{"compound": "B5Al3PSb7", "space_group": "Pmm2", "system": "-1.6% uniaxial strain along [100]", "method": "WC", "electronic density of states near the Fermi level (within about 0.4 eV) [states/eV per atom]": 0.092}